Computed values

When CH₃CC(O)CCHCHC(ads) on Ir(111) is calculated with rev-vdW-DF2, the net atoms-in-molecules (AIM) charge of the adsorbate is -0.80 e, the adsorption-induced work function shift Δφ for a surface area of 1.03 nm² per adsorbate is -0.21 eV and the harmonic ν_max of the adsorbate is 3016 cm-1. When N on O's site in a stack of amorphous HfO2 between TaN(001) electrodes (8.2 Å from the electrode's outer plane at interface 1, in the amorphous HfO2, at a site bonded to 3 Hf, 8.0×10¹³ per cm²) is calculated with LAK (remark: one site in one model; not checked against measurements), the defect formation energy at the electrode Fermi level, referenced to N₂ and O₂ molecules is 3.09 eV. We ran HSE06 on r2SCAN geometries on the intrinsic stacking fault (ISF) on (111) in germanium (Fd-3m) (biaxially compressed by 2% in the plane, recurring with a period of 46 Å) (remark: not checked against measurements; a shift away from the gap comes only from the repetition) and found that its computed bandgap narrowing is 0.013 eV, its VBM shift relative to the perfect crystal is 0.043 eV and its conduction-band-edge shift with respect to the defect-free crystal, ΔE_CBM is 0.030 eV. We ran r2SCAN-D4//ωB97X-D3(BJ) on the gas-phase dissociative electron attachment e⁻ + TiCl(OH)3 → Ti(OH)3⁻ + Cl (remark: not checked against measurements) and found that its thermodynamic threshold energy at 0 K is 4.38 eV. We ran HSE06 on r2SCAN geometries on an O atom (bonded to 3 In at 2.12 to 2.21 Å) in amorphous In-Ga-Zn-O (In:Ga:Zn = 4:2:3) (quenched structure 6, no defects) (remark: such values missed their lab check; a learned potential made the glass) and found that its ¹⁷O C_Q is 4.34 MHz. We ran r²SCAN on Ru at the coincidence interface of Cu(111) with Ti-terminated TiN(111) (one solute atom per 0.66 nm², matched at 4:3 surface cells, rotated by 30°, TiN strained by -2.4% and -2.4%) (remark: this method missed its lab check; an idealized interface, with no sites tried inside the TiN; the conductor would break within itself first) and found that its ΔW_sep per solute atom (Rice-Wang), solute on the Cu fracture surface, negative for embrittlement is 1.15 eV and its W_sep(segregated) − W_sep(clean), solute on the Cu free surface is 0.28 J/m2. When layered hexagonal (held flat) AlN with Sc on 8.33% of the cation sites (clamped to the wurtzite phase's (0001) plane at -1% biaxial strain, one quasi-random Al44Sc4N48 cell) is calculated with r²SCAN (remark: not checked against measurements), the a-axis lattice constant is 3.114 Å and the cell length c is 4.489 Å. We ran r2SCAN+rVV10//rev-vdW-DF2 on loss of one Cl atom from adsorbed SiClN(CH₃)₂ to the surface, forming SiN(CH₃)₂* and Cl*, on Si-terminated WSi₂(112) in the tetragonal phase (remark: the same calculation in rev-vdW-DF2 missed its lab check) and found that its E_TS − E_IS, with the adsorbed reactant as initial state is 0.51 eV. When the gas-phase dissociative electron attachment e⁻ + BEt2Cl → BEt2 + Cl⁻ is calculated with PBE0-D3(BJ)//ωB97X-D3(BJ) (remark: not checked against measurements), the thermodynamic threshold energy at 0 K is 1.77 eV. When a C atom (bonded to 3 H and S) of intact adsorbed MeSO3H on amorphous Al2O3 with 7.2 OH per nm² (coverage 0.90 per nm²) is calculated with r2SCAN ΔSCF on r2SCAN+rVV10 geometries (remark: not checked against measurements; one small patch, and a learned potential made the glass; the surface is metastable, as it has a lower form; at best metastable, as a reacted form is lower), the C 1s core-level shift relative to C bonded to 3 H and S in gas-phase MeSO3H is -0.98 eV, the initial-state part of the C 1s shift (relative to C bonded to 3 H and S in gaseous MeSO3H) is -0.13 eV and the final-state (screening) part of the C 1s shift (relative to C bonded to 3 H and S in gaseous MeSO3H) is -0.85 eV. When the gas-phase ion-pair formation e⁻ + SnHMe3 → SnMe3⁺ + H⁻ + e⁻ is calculated with CCSD(T)//ωB97X-D3(BJ) (remark: not checked against measurements), the thermodynamic threshold energy at 0 K is 8.91 eV. When an In atom (bonded to 5 O at 2.06 to 2.29 Å) in In-Ga-O in the amorphous phase (In:Ga at. ratio 1:1) (quenched structure 4, no defects) is calculated with r2SCAN with semicore states (remark: such values missed their lab check, which had only other elements; a learned potential made the glass), the ¹¹⁵In NQCC (C_Q) is -257 MHz. We ran RPBE//rev-vdW-DF2 on CHNH(a) → HCN(a) + H(a) on the Co(0001) facet (remark: not checked against measurements) and found that its reaction energy relative to isolated adsorbed species, without coadsorbate interactions is -0.32 eV. When the reaction O-H* + MoO2Cl2 → O-MoO2Cl* + HCl at a full inhibitor layer of butyltrihydroxysilane (bound by Si(nBu)(OH)3 + H* → SiC4H11O2* + H2O; 2.8 per nm²), less one molecule per cell, on amorphous SiO₂ with 4.1 OH/nm² (A = 1.45 nm² per cell) is calculated with r2SCAN+rVV10 (remark: one patch of a glass that a learned potential made; the slab has a lower form), the d(H–Cl) of the reacting pair at the TS is 1.49 Å, the d(Mo–O) of the reacting pair at the TS is 2.08 Å, the d(O–H) of the reacting pair at the TS is 1.28 Å and the d(Mo–Cl) of the reacting pair at the TS is 2.72 Å. We ran r2SCAN + T-matrix and Boltzmann transport on a substitutional indium impurity in diamond cubic silicon (charge state -1, free-carrier scattering neglected) (remark: this method missed its lab check on dopants that give free carriers) and found that its critical defect concentration for a 10% drop in κ_L at 300 K is 3e+18 per cm³ and its critical defect concentration for a 50% drop in κ_L at 300 K is 7.1e+19 per cm³. We ran LAK on r2SCAN geometries on an H atom (neighbours Ga at 1.57 Å (which has 3 O); nearest O at 2.59 and 2.72 Å) at interstitial H (charge -1; as H on metal; nearest metals Ga at 1.6 Å, Zn at 2.4 Å, In at 2.7 Å, In at 3.3 Å and In at 3.3 Å) in amorphous In-Ga-Zn-O (In:Ga:Zn = 2:1:1) (remark: such values missed their lab check, which had only other elements; a learned potential made the glass; usually not the lowest form at this charge) and found that its ²H quadrupole coupling constant C_Q is 0.077 MHz and its quadrupolar asymmetry is 0.08. When polar orthorhombic (Pca21) ZrO2 with Ta on 3.12% of the cation sites and N on 1.56% of the anion sites (stress-free, one quasi-random Zr31TaO63N cell, uniform polarization reversal with oxygen crossing the cation planes, through Pbcm) is calculated with LDA (remark: the same calculation in r2SCAN+rVV10 missed its lab check; real films switch at far lower fields), the intrinsic coercive field from the maximum slope of the switching path, forward is 15.4 MV/cm and the backward intrinsic coercive field (maximum-slope estimate from the switching path) is 15.1 MV/cm. When the reaction Ni(CH2CHCH2)(Cp)* → Ni(CH2CHCH)(Cp)* + H* on Al/Ni-terminated NiAl(110) precovered with 2.1 CH2CHCH2 per nm² (in-plane cell area 0.94 nm²) is calculated with RPBE//rev-vdW-DF2 (remark: the reactant is unbound in this method, so this means little), the E_TS − E_IS, with the adsorbed reactant as initial state is 1.56 eV. We ran r²SCAN on an interstitial Ru solute atom in hydrogen-containing amorphous silicon nitride (SiN:H, 20% H) (q = 0, average of the lowest-energy sites of the cells) (remark: this method missed its lab check; the glass is a bond-switching model) and found that its minimum interatomic distance to Ru is 1.61 Å. When an O atom (bonded to 3 In and 1 Ga at 2.02 to 2.30 Å) in amorphous In-Ga-Zn oxide (In:Ga:Zn = 4:1:1) (defect-free, quenched sample 4) is calculated with r²SCAN (remark: such values missed their lab check; a learned potential made the glass), the ¹⁷O C_Q is -2.22 MHz and the quadrupolar asymmetry is 0.58. We ran DD-PBE0 on O₂ as a molecular interstitial in an amorphous oxide with cation composition Ga:Zn = 2:1 (at a void-edge site hosting molecular O₂ (S = 1) at q = 0, neither O coordinated to a metal) (remark: a learned potential made the glass; not checked against measurements, and a related check on crystals missed; one site in one model) and found that its effective electron–electron correlation energy U is 0.43 eV. When a single gas-phase pair of neutral Re and Bi atoms (lowest state found, referenced to the free atoms) is calculated with scalar-relativistic Hartree-Fock (remark: not checked against measurements; lacks spin-orbit coupling, which matters here), the potential energy of interaction with the atoms 1.2 Å apart is 162.4 eV, the potential energy of interaction with the atoms 1.3 Å apart is 109.7 eV, the potential energy of interaction with the atoms 1.4 Å apart is 75.26 eV, the potential energy of interaction with the atoms 1.5 Å apart is 51.78 eV, the potential energy of interaction with the atoms 1.6 Å apart is 35.16 eV and the potential energy of interaction with the atoms 1.8 Å apart is 16.29 eV. When RuO4 adsorbed on Ru(0001) precovered with 7.9 H per nm² (1.02 nm² cell) is calculated with rev-vdW-DF2 (remark: this method missed its lab check on clean surfaces; an adsorbed state may be short-lived; it may split as it lands), the ΔE_ads (negative for stable adsorption) is -4.29 eV. When chlorine-modified Y₂O₃(111) (bixbyite, bare starting surface, 3.1 substitutions/nm², each replacing one O with 2 Cl) (surface area of 1.94 nm² per cell) is calculated with RPBE//r2SCAN+rVV10 (remark: a rebuilt layer, which a real surface needn't reach), the ΔE_vac vs. the unmodified surface (referenced to the potential deep in the slab) is 1.49 eV.